{"compound": "Al2O3/cation-terminated In0.5Ga0.5As(001)", "system": "Ga dangling bond (backed by two As and one O) with Si in place of the Ga (charge 0; 0.2 Å into the In0.5Ga0.5As from the interface; nearest its centre are Si at 0.0 Å, O at 1.7 Å and As at 2.5 Å) in a stack", "method": "PBEsol on HSE06 geometries", "remark": "atoms' shifts narrowly missed their lab check; one small model of the interface; the alloy is an ordered stand-in", "initial-state shift in the 1s binding energy of one oxygen atom caused by the defect centered 1.7 Å away [eV]": 0.58, "initial-state shift in the 3d binding energy of one arsenic atom caused by the defect centered 2.5 Å away [eV]": 0.01, "initial-state shift in the 3d binding energy of one arsenic atom caused by the defect centered 2.7 Å away [eV]": 0.00, "initial-state shift in the 2p binding energy of one aluminum atom caused by the defect centered 2.9 Å away [eV]": 0.26, "initial-state shift in the 1s binding energy of one oxygen atom caused by the defect centered 3.2 Å away [eV]": 0.11, "initial-state shift in the 1s binding energy of one oxygen atom caused by the defect centered 3.6 Å away [eV]": 0.08}
{"compound": "hydroxylated monoclinic HfO2(-111) slab carrying 2.3 bridging and 2.3 terminal OH groups per square nanometer", "system": "band of the symmetric Hf-O stretch of OH bonded to two Hf (mixed with the antisymmetric Hf-O stretch of O bonded to four Hf; one mode per cell) at the reacting site after the step O-HfCl3* + H2O → O-HfCl2(OH)* + HCl (earlier: HfCl4 binds at O-H and loses Cl as HCl), 1.3 nm² cell", "method": "GGA-PBEsol", "remark": "not checked against measurements; the product may have lower forms; less sure, as it couples to atoms that were held", "IR intensity per cell from the dynamic dipole normal to the surface [km/mol]": 6.0}
{"compound": "non-crystalline SnO2", "system": "reaction Sn-O + NH3 → Sn-NH2 + H-O of one molecule with one Sn-O bond, at one 2.01 Å bond picked for a low transition state, with the attacked Sn bonded to 6 O, and the leaving O to 3 Sn at angles of 132° and 138° to the bond", "method": "PBE0-D3(BJ) on r²SCAN+rVV10 geometries", "remark": "a learned potential made the glass; the attacked bond doesn't fully break", "calculated band gap E_g at Γ for the transition structure [eV]": 3.06, "calculated HOMO–LUMO gap of the product cell at Γ [eV]": 3.10}
{"compound": "(101)-oriented alpha-cristobalite SiO2 with 4.9 Q3 Si-OH surface sites per nm²", "system": "band of the O-H stretch of OH bonded to Si (one mode per cell) at the reacting site before the step B-O-H* + HfCl4 → B-O-HfCl3* + HCl (earlier: BCl3 binds at O-H and loses Cl as HCl, then H2O replaces the grafted group's Cl with OH, releasing HCl (twice)), 1.6 nm² cell", "method": "rev-vdW-DF2", "average length of the stretching bonds [Å]": 0.976}
{"compound": "2H-stacked MoTe2 (P63/mmc) in which arsenic substitutes for 1% of the tellurium atoms (impurity density 2.6×10²⁰ cm⁻³)", "system": "bulk layered crystal, periodic array of neutral dopants, at the undoped r2SCAN+rVV10 lattice, no spin-orbit coupling", "method": "r²SCAN on r²SCAN+rVV10 geometries", "remark": "the same calculation in HSE06 missed its lab check; the sampled k-points may miss some valleys", "optical effective mass m*_opt of the dopant-free host with as many holes and a uniform neutralizing background [m_e]": 1.31, "bare plasma energy of the undoped host with the same number of holes in jellium [eV]": 0.523}
{"compound": "amorphous Ga-Zn oxide (Ga:Zn = 1:1)", "system": "13 O atoms (those within 4 Å of the defect) at an O vacancy (charge 0; the missing O was bonded to 1 Ga and 2 Zn; nearest metals Ga at 1.5 Å, Zn at 1.8 Å, Zn at 2.1 Å, Ga at 2.8 Å and Ga at 3.3 Å)", "method": "r²SCAN", "remark": "not checked against measurements; a learned potential made the glass", "average initial-state O 1s BE shift vs. the same atoms in the defect-free cell [eV]": 0.00}
{"compound": "bulk ZnSe (F-43m) in which P substitutes for 6.25% of the Se (N_P = 1.4×10²¹ cm⁻³)", "system": "periodic array of neutral dopants, at the undoped r2SCAN lattice, no spin-orbit coupling", "method": "HSE06 on r²SCAN geometries", "remark": "not checked against measurements", "number of delocalised holes introduced per dopant": 1, "calculated forbidden energy gap of the dopant-free host [eV]": 2.377}
{"compound": "one Ga adatom on a bare (010)-oriented NiSi surface (Pnma cell with its shortest axis along b)", "method": "transition-state theory on rev-vdW-DF2 with r²SCAN+rVV10's prefactor", "remark": "the same calculation in r2SCAN+rVV10 missed its lab check on barriers; probably depends on the cell's size; the thin slab distorts; the surface is metastable, as it has a lower form", "surface-diffusion hop rate per path, lowest-barrier direction, 25 °C [s⁻¹]": 9100, "surface-diffusion hop rate per path, lowest-barrier direction, 100 °C [s⁻¹]": 460000, "surface-diffusion hop rate per path, lowest-barrier direction, 250 °C [s⁻¹]": 4.1e+07, "surface-diffusion hop rate per path, lowest-barrier direction, 400 °C [s⁻¹]": 4.8e+08}
{"compound": "GaN with dual cation substitution by Mg (25%) and Mo (8.33%) in the layered-hexagonal (h-BN-type) phase, layers held planar", "system": "stress-free, one quasi-random Ga32Mg12Mo4N48 cell", "method": "r²SCAN", "remark": "not checked against measurements; an electronic state is unsure", "lattice parameter a [Å]": 3.402, "lattice constant c [Å]": 4.588}
{"compound": "tetragonal P4mm PbTiO3 (001) grown on a SrO-terminated SrRuO3(001) bottom electrode and capped with a Pt(001) top electrode, in short circuit", "system": "17 cation planes thick, ending in TiO2, cubic perovskite SrRuO3 and fcc Pt strained to fit the film, abrupt single-domain model", "method": "r²SCAN+rVV10", "remark": "not checked against measurements", "lower principal strain of the bottom electrode to fit the film (positive if tensile) [%]": -1.0, "higher principal strain of the bottom electrode to fit the film (positive if tensile) [%]": -1.0, "lower principal strain of the top electrode to fit the film (positive if tensile) [%]": -1.4, "higher principal strain of the top electrode to fit the film (positive if tensile) [%]": -1.4}
{"compound": "Cu(Me-amd) adsorbed on Al-terminated θ-CuAl2(001) precovered with 6.2 C2H5 per nm²", "system": "1.46 nm² cell, Me-amd: N,N'-dimethylacetamidinate", "method": "optB88-vdW//rev-vdW-DF2", "remark": "the same calculation in rev-vdW-DF2 missed its lab check on clean surfaces; the surface itself rearranges; the layer rearranges into a higher form than its reference, and a lower one may exist; an adsorbed state may be short-lived; the layer has a lower arrangement that the search missed", "ΔE_ads relative to the clean surface (positive = weaker adsorption) [eV]": 1.79}
{"compound": "the aqueous cleavage of the Si-Si bond of SiF3-SiH2OH (a cluster model of silicon) by HF2⁻", "system": "3 further explicit waters, etchant at 1 mol/L, associative path", "method": "PBE0-D3(BJ)/SMD//B3LYP-D4", "remark": "this method missed its lab check", "Gibbs energy change ΔG for forming the prereaction complex from the separated reactants at 25 °C [kJ/mol]": 11.5, "first transition-state free energy referenced to the reactants at infinite separation (silicon–fluorine bond formation, 25 °C) [kJ/mol]": 12.3, "Gibbs free energy of the first intermediate (adduct) relative to the separated reactants at 25 °C [kJ/mol]": -24.7, "free energy of the second transition state (Si–F bond formation and hydrogen transfer) with respect to the isolated reactants at 25 °C [kJ/mol]": 4.0, "second-intermediate free energy referenced to the free reactants (adduct, 25 °C) [kJ/mol]": -2.9, "G(TS3) − G(separated reactants), Si–Si breaks, 25 °C [kJ/mol]": 45.5}
{"compound": "an extra W atom in amorphous In2O3", "system": "charge +6, Fermi level at mid-gap, mean over cells' lowest sites", "method": "PBEsol on r²SCAN geometries", "remark": "not checked against measurements; a learned potential made the glass", "E_sol vs. bulk W [eV]": -8.19, "solution energy relative to a free W atom [eV]": -17.34}
{"compound": "the reaction SiH2I2* → SiHI2* + H* on Si-terminated Mo3Si(110) precovered with 5.9 I per nm²", "system": "1.35 nm² cell", "method": "harmonic transition-state theory on RPBE//rev-vdW-DF2", "remark": "the layer rearranges into a higher form than its reference, and a lower one may exist; the reactant is unbound in this method, so this means little", "log10 k_f(200 °C) in s⁻¹": -9.6, "log10 k_f(300 °C) in s⁻¹": -5.9, "log10 k_f(400 °C) in s⁻¹": -3.2}
{"compound": "Ge(100)-(2×1), with one OH and one H on each dimer, and every OH on the same side of the row", "method": "HSE06//r²SCAN+rVV10", "remark": "a thin slab's edges, which may be those of its other face", "valence band maximum relative to vacuum [eV]": -5.27, "conduction band minimum relative to the vacuum level [eV]": -3.58}
{"compound": "short-circuited Mo(110)/wurtzite Al0.67Sc0.33N(0001)/Mo(110) capacitor", "system": "8 cation planes thick, ordered alloy with zigzag chains of the rarer cation, bcc Mo strained to fit the film, single domain, with Mg in place of all the outermost cations at its top interface, polarized toward the top interface, planes counted from the interface that the polarization points away from", "method": "r²SCAN+rVV10", "remark": "not checked against measurements; an interface reacted", "out-of-plane polar cation–anion displacement in cation layer 7 [Å]": 0.50, "out-of-plane polar cation–anion displacement in cation layer 8 [Å]": 0.00}
{"compound": "HfZrO4", "space_group": "#7", "system": "substitutional La impurity at the Hf site complexed with a substitutional Y impurity at the Zr site, polar orthorhombic phase, Hf and Zr in alternate (001) planes, charge 0, atom: O with 1 Zr at 2.07 Å, 1 Hf at 2.15 Å, 1 La at 2.27 Å and 1 Y at 2.30 Å, 2.3 Å from the defect", "method": "PBEsol ΔSCF on r²SCAN geometries", "remark": "such values missed their lab check", "O 1s core-level shift relative to the same site in the perfect crystal [eV]": -0.37, "ΔE_B(O 1s) relative to the perfect-crystal O site average [eV]": -0.14}
{"compound": "single Cu adatom on 1.5% biaxially tensile-strained Ag(111)", "method": "transition-state theory on PBEsol with r²SCAN+rVV10's prefactor", "remark": "not checked against measurements", "surface-diffusion hop rate per path, lowest-barrier direction, 25 °C [s⁻¹]": 6e+10}
{"compound": "interstitial C near the interface of Si4O5N2 on Si(001)", "system": "0.7 Å into the Si from interface 2, bonded to 1 H + 3 Si at charge +2, bonded to 3 Si at charge -2", "method": "r²SCAN", "remark": "one site in one model; one charge is only metastable; includes a wider rearrangement of the stack; its rebonding leaves an atom further out short of a bond; the same calculation in HSE06 missed its lab check", "ε(0/-1) − E_VBM, Si [eV]": 1.04}
{"compound": "hydroxylated hexagonal La2O3(0001) surface at a coverage of 10.0 OH nm⁻²", "system": "surface O atom (bonded to 3 La, and to In of the adsorbate; 0.8 Å below the adsorbate-free surface's top heavy atom) beside the adsorbed product of the step O-H* + InMe3 → O-InMe2* + CH4, coverage 0.83 per nm²", "method": "PBEsol ΔSCF on r²SCAN+rVV10 geometries", "remark": "its lab check passed, but had no case like this; one of several forms of this termination; the surface is metastable, as it has a lower form; the product may have lower forms; a little less sure, as it converged slowly", "E_B(O 1s) (adsorbate-free surface E_vac = 0, calibrated to one experimental line) [eV]": 532.84}
{"compound": "amorphous indium zinc oxide with an atomic In:Zn ratio of 2:1", "system": "In atom (bonded to 5 O at 2.05 to 2.23 Å), defect-free, quenched sample 7", "method": "r²SCAN", "remark": "such values missed their lab check, which had only other elements; a learned potential made the glass", "¹¹⁵In quadrupolar coupling constant C_Q [MHz]": -152, "quadrupole asymmetry parameter η": 0.44}
{"compound": "amorphous In-Ga-Zn oxide (In:Ga:Zn = 1:1:4)", "system": "Zn atom (bonded to 4 O at 1.95 to 2.05 Å) (the 2nd highest in coupling of 3 such), defect-free, quenched sample 5", "method": "HSE06 on r²SCAN geometries", "remark": "such values missed their lab check; a learned potential made the glass; the sign means little, as η is near 1", "⁶⁷Zn NQCC (C_Q) [MHz]": 14.7}
{"compound": "rhombohedral LaAlO3", "system": "Ta in an interstitial position", "method": "r²SCAN", "remark": "the guest may have taken a host atom's site; this charge state isn't settled", "Bader charge on Ta for defect charge state q = +5 [e]": 2.99, "Bader charge on Ta for defect charge state q = +4 [e]": 2.98}
{"compound": "perovskite CaTiO3:La,Na (1 La_Ca + 1 Na_Ca per 8 f.u.)", "system": "lowest arrangement found, stress-free, space group Pm", "method": "r²SCAN+rVV10", "remark": "not checked against measurements", "CN_eff(Na)": 7.5, "maximum Na displacement from the ideal position [Å]": 0.09, "mean bond distance around La [Å]": 2.541, "minimum bond length around La [Å]": 2.374, "CN_eff(La)": 8.8, "maximum La displacement from the ideal position [Å]": 0.14}